DFT results

| Formula | Symmetry | System | Functional | Remark | Formation energy E_f [eV] |
|---|---|---|---|---|---|
| Au5Ag | P4/mmm | neutral C_i, 24-site supercell, μ_Ag at the Ag-rich limit | optB86b-vdW | doubtful: it includes the strain energy of another functional's geometry | 4.3 |
| Pd3Au12In | P4/mmm | neutral Va_Au (site 4 of 5), 32 atoms per supercell, pure elements as reference | PET-OMAD-S (machine-learned potential) | - | 1.1 |
| Sn6GeSi5 | Pm | neutral Va_Sn (site 2 of 6), 24 atoms per supercell, pure elements as reference | DFT-r2SCAN | - | 1.6 |
| SnSi6 | C2/m | neutral Va_Si (site 2 of 6), 42-site supercell, μ_Si at the Si-rich limit | SCAN+rVV10 | doubtful: it includes the strain energy of another functional's geometry | 3.8 |
| YAuSi | Pnma | neutral O_i, 24 atoms per supercell, pure elements as reference | DFT-r2SCAN | doubtful: it includes the strain energy of another functional's geometry | -3.7 |
| In3PAsSb | P-4m2 | neutral P_i, 24 atoms per supercell, pure elements as reference | MS-B86bl | doubtful: it includes the strain energy of another functional's geometry | 2.2 |
| Y8Ge3TeSe4 | R-3m | neutral Y_i, 32 atoms per supercell, pure elements as reference | MACE-MPA-0 (machine-learned potential) | - | 4.2 |
| Y3Sn7 | Cmmm | neutral Va_Sn (site 1 of 4), 30-site supercell, μ_Y at the Y-rich limit | DFT-r2SCAN | - | -0.6 |
| RaMn2O3 | C2/m | neutral O interstitial, 36-atom cell, from the pure elements | DFT-r2SCAN | - | -1.7 |
| Hf3Au5 | P4/mmm | neutral Au vacancy (site 3 of 3), 32-atom cell, Au-rich | r²SCAN-L | doubtful: it includes the strain energy of another functional's geometry | 1.3 |
| CdSnBi2 | I-42d | neutral Va_Cd, 32 atoms per supercell, pure elements as reference | DFT-PBEsol | - | 0.4 |
| Pt5SSe4Te5 | P3m1 | neutral Va_Se (site 2 of 4), 45 atoms per supercell, pure elements as reference | DFT-HSE06 | doubtful: it includes the strain energy of another functional's geometry | 0.9 |
| CsRbAuP | Amm2 | neutral Au_Cs, 32 atoms per supercell, pure elements as reference | DFT-PBEsol | - | 0.5 |
| Ba5Ga2Sb | Fmmm | neutral Va_Ga (site 2 of 2), 32 atoms per supercell, pure elements as reference | DFT-PBEsol | - | 1.2 |
| Al2Se5 | C2/m | neutral Va_Al, 42-site supercell, μ_Se at the Se-rich limit | HSE06+D3(BJ) | doubtful: it includes the strain energy of another functional's geometry | 2.8 |
| Zr2GaN | R3m | neutral Va_N, 28 atoms per supercell, pure elements as reference | DFT-HSE06 | doubtful: it includes the strain energy of another functional's geometry | 4.6 |